According to r²SCAN, orthorhombic BeCd$_{2}$S$_{3}$ in Cmc2$_{1}$, orthorhombic has a volume of 21.0 Å³/atom.